DFT results

r²SCAN predicts that a neutral Cd vacancy in a sheet of CdAt2 (36-atom cell) has a height difference Δz between the highest and lowest atoms of 3.645 Å, an average nearest-neighbor outward relaxation at the defect site of 0.055 Å and a displacement d_max of the most displaced host atom of 0.100 Å.

r²SCAN gives substitutional As on the S site (site 2 of 2) in a sheet of Mo3S2Se4 (25% As substitution) a height difference Δz between the highest and lowest atoms of 3.368 Å, an average bond length at the dopant site (3 nearest neighbors) of 2.531 Å and a per-atom area change ΔA/A_0 of 1.567 %.

r²SCAN gives substitutional As on the S site (site 2 of 3) in a sheet of WMoS3Se (16.7% As substitution) a height difference Δz between the highest and lowest atoms of 3.484 Å, an average bond length at the dopant site (3 nearest neighbors) of 2.565 Å and a per-atom area change ΔA/A_0 of 1.144 %.

r²SCAN predicts that a neutral Bi-on-In antisite (site 2 of 2) in a sheet of Bi2In3SbTe9 (30-atom cell) has a height difference Δz between the highest and lowest atoms of 7.434 Å, an average nearest-neighbor outward relaxation at the defect site of 0.114 Å and a displacement d_max of the most displaced host atom of 0.211 Å.

r²SCAN predicts that a neutral In monovacancy (site 3 of 6) in a sheet of In6Ga2TeSe7 (32-atom simulation cell) has a height difference Δz between the highest and lowest atoms of 5.545 Å, an average nearest-neighbor outward relaxation at the defect site of -0.654 Å and a displacement d_max of the most displaced host atom of 1.164 Å.

r²SCAN gives a neutral Ga-on-Se antisite defect in a sheet of GaSe (36-atom simulation cell) a height difference Δz between the highest and lowest atoms of 4.836 Å, an average nearest-neighbor outward relaxation at the defect site of 0.153 Å and a displacement d_max of the most displaced host atom of 0.181 Å.

HSE06+D3 gives an atomically thin sheet of YHBrI (R3m, rhombohedral) (3 ML) a height difference Δz between the highest and lowest atoms of 19.20 Å and an average spacing between adjacent layers of 7.600 Å.

r²SCAN predicts that a neutral As vacancy in a sheet of AsSe2 (30-atom cell) has a height difference Δz between the highest and lowest atoms of 3.284 Å and a displacement d_max of the most displaced host atom of 0.448 Å.

r²SCAN gives a neutral Br monovacancy in a sheet of Ac2SiBr2 (35-atom simulation cell) a height difference Δz between the highest and lowest atoms of 7.144 Å, an average nearest-neighbor outward relaxation at the defect site of 0.143 Å and a displacement d_max of the most displaced host atom of 0.143 Å.

r²SCAN gives substitutional Ge on the Co site in a sheet of CoAlCl6 (substitution level 1/4) a height difference Δz between the highest and lowest atoms of 2.731 Å and an average bond length at the dopant site (6 nearest neighbors) of 2.311 Å.

r²SCAN predicts that a neutral Mo-on-S antisite defect (next to 2 Mo and 1 W) in a sheet of ZrWMoS6 (27-atom simulation cell) has a height difference Δz between the highest and lowest atoms of 3.350 Å, an average nearest-neighbor outward relaxation at the defect site of 0.073 Å and a displacement d_max of the most displaced host atom of 0.227 Å.

r2SCAN+D3(BJ) gives an atomically thin sheet of tetragonal antiperovskite Li2HOCl (1-layer) a height difference Δz between the highest and lowest atoms of 2.996 Å and a lattice constant a of 3.784 Å.

GGA-PBEsol gives a (001) film of Ca8Mg2Rh (about 13 Å thick (on the ordered crystal's own axes), with Ba for the outermost Ca) (remark: doubtful: the pseudopotential, basis or grid may have caused an error) a height difference Δz between the highest and lowest atoms of 12.59 Å and a nearest-neighbour separation between a substitutional atom and the host film of 2.925 Å.

GGA-PBEsol gives substitutional Al on the Mo site in a sheet of NbMoS4 (16.7% Al-doped, at an in-plane biaxial strain of +4%) a height difference Δz between the highest and lowest atoms of 3.057 Å, an average bond length at the dopant site (6 nearest neighbors) of 2.521 Å and a per-atom area change ΔA/A_0 of 0.000 %.

r²SCAN predicts that a neutral Ta monovacancy in a sheet of Zr2TaSe6 (36-atom simulation cell) has a height difference Δz between the highest and lowest atoms of 3.255 Å, an average nearest-neighbor outward relaxation at the defect site of 0.148 Å and a displacement d_max of the most displaced host atom of 0.164 Å.

r²SCAN gives a neutral Se vacancy in a sheet of Ta5Se2 (28-atom cell) a height difference Δz between the highest and lowest atoms of 8.926 Å, an average nearest-neighbor outward relaxation at the defect site of -0.030 Å and a displacement d_max of the most displaced host atom of 0.090 Å.

HSE06+D3 predicts that an atomically thin sheet of HRhS2 (Pmn2_1, orthorhombic) (3 ML) has a height difference Δz between the highest and lowest atoms of 21.79 Å and an average spacing between adjacent layers of 7.845 Å.

GGA-PBEsol predicts that a slab cut parallel to the (11-20) plane of SrAlSiH (≈8 Å thick, H → Br substitution at the outermost H sites) has a height difference Δz between the highest and lowest atoms of 10.09 Å and a nearest-neighbour separation between a substitutional atom and the host film of 2.418 Å.

GGA-PBEsol gives a neutral Pd-on-Ni antisite defect in a sheet of TaPdNiTe3 (36-atom simulation cell) a height difference Δz between the highest and lowest atoms of 4.079 Å, an average nearest-neighbor outward relaxation at the defect site of 0.070 Å and a displacement d_max of the most displaced host atom of 0.233 Å.

r²SCAN predicts that a neutral Rh monovacancy in a sheet of RhTeCl (36-atom simulation cell) has a height difference Δz between the highest and lowest atoms of 2.936 Å, an average nearest-neighbor outward relaxation at the defect site of -0.002 Å and a displacement d_max of the most displaced host atom of 0.534 Å.

r²SCAN gives a neutral P monovacancy in a sheet of SiP (64-atom simulation cell) a height difference Δz between the highest and lowest atoms of 4.458 Å, an average nearest-neighbor outward relaxation at the defect site of -0.193 Å and a displacement d_max of the most displaced host atom of 0.487 Å.

GGA-PBEsol gives a slab cut parallel to the (001) plane of Au2Al (≈11 Å thick, Au → Cu substitution at the outermost Au sites) (remark: doubtful) a height difference Δz between the highest and lowest atoms of 8.432 Å.

HSE06+D3 gives an atomically thin sheet of H3OBr (R3m, rhombohedral) (3 ML) a height difference Δz between the highest and lowest atoms of 7.266 Å and an average spacing between adjacent layers of 3.152 Å.

r²SCAN predicts that a neutral Ti vacancy in a sheet of Ti2ZrMoTe8 (24-atom cell) (remark: not the ground state) has a height difference Δz between the highest and lowest atoms of 3.560 Å, an average nearest-neighbor outward relaxation at the defect site of 0.025 Å and a displacement d_max of the most displaced host atom of 0.126 Å.